Calculated properties

crystal; case; functional; remark; result
hydroxylated monoclinic HfO2(-111), with 2.3 terminal OH and 2.3 bridging OH per nm²; "Hf atom (in C6H15HfN2; bonded to 2 N and C, and to 2 O of the surface) of the adsorbed product of the step O-Hf(NEtMe)3* → O-Hf(NEtMe)(NMeCHMe)* + HNEtMe (earlier: Hf(NEtMe)4 binds at O-H and loses NEtMe as HNEtMe), coverage 0.76 per nm²"; r2SCAN on r2SCAN+rVV10 geometries; the product may have lower forms; "initial-state Bader charge of Hf (no core hole) 2.27 e; Bader charge of Hf with the core hole (hole charge included) 2.28 e; ΔN_Bader of the adsorbate (core-hole state minus ground state, overestimates charge transfer) 0.42"
hydrogen-free a-SiOC containing 9 at.% carbon (Si42C10O64 cell); one N2 molecule, TS at one cell's bottleneck, 10 Si/1 C/9 O ring, center 2.35 Å from nearest undisplaced glass atom, min. contact N–O 2.56 Å; r2SCAN+rVV10; "the glass is a bond-switching model; for the intact gas, which may also react with the glass"; "sum of the net Bader charges of the molecule's atoms 0.00 e; bond length of the molecule 1.112 Å; largest atomic displacement u_max (glass atoms only) 0.19 Å; distortion energy of the glass matrix 0.19 eV"
non-crystalline In–Ga–Zn oxide with [In]:[Ga]:[Zn] = 10:1:1; In atom (bonded to 5 O at 2.07 to 2.31 Å), quenched sample no. 4, free of defects; LAK on r2SCAN geometries; "such values missed their lab check, which had only other elements; a learned potential made the glass"; C_Q(¹¹⁵In) -161 MHz
alpha-arsenic(III) selenide; H_i defect; r2SCAN+rVV10; -; "d_min(H–Se), q = +1 1.52 Å; d_min(H–As), q = -1 1.56 Å"
reaction iPr-amd* → CH3CH(CH2)NC(CH3)NCH(CH3)CH3* + H* on Al/Ni-terminated NiAl(110); iPr-amd: N,N'-diisopropylacetamidinate; r2SCAN+rVV10//rev-vdW-DF2; not checked against measurements; ΔE_rxn (species adsorbed separately) 0.22 eV
the reaction Ti(NH3)CpCl2* → Ti(NH2)CpCl2* + H* on N/Ti-terminated TiN(100); -; r2SCAN+rVV10//rev-vdW-DF2; the same calculation in rev-vdW-DF2 missed its lab check; ETS − EIS, with the adsorbed reactant as initial state 0.84 eV
metathesis reaction SiH2I2 + AlCl3 → SiHClI2 + AlHCl2 in the gas phase; -; CCSD(T)//ωB97X-D3(BJ); not checked against measurements; ΔrH(298 K) 60.1 kJ/mol
bare Pt(111); "HfCl4 adsorbed on a full inhibitor layer of trimethoxy(propyl)silane (bound by Si(nPr)(OMe)3 → SiC6H15O3* + ½ H2; 1.8 per nm²), 1.67 nm² cell"; optB88-vdW//r2SCAN+rVV10; not checked against measurements; molecular adsorption energy, E(surface + molecule) − E(surface) − E(molecule) -1.37 eV